DFT results

compound  system  method  remark  log10 of the net rate per site in s⁻¹, ignoring competing reactions (150 °C)  log10 of the net rate per site in s⁻¹, ignoring competing reactions (250 °C)  log10 of the net rate per site in s⁻¹, ignoring competing reactions (350 °C)
amorphous SiO2 with 4.1 OH per nm²  reaction Ru(tmm)(CO)3 → Ru(tmm)(CO)2* + CO (Ru(tmm)(CO)3 = tricarbonyl(trimethylenemethane)ruthenium) at a full inhibitor layer of benzotriazole (bound by benzotriazole + OH* → C6H4N3* + H2O; 2.1 per nm²), 1.45 nm² cell, gas at 10 Pa  transition-state theory on HSE06-D3(BJ)//r2SCAN+rVV10  not checked against measurements; an unconfirmed saddle; one patch of a glass that a learned potential made; the slab has a lower form; with estimated vibrations  -19.0  -15.7  -13.4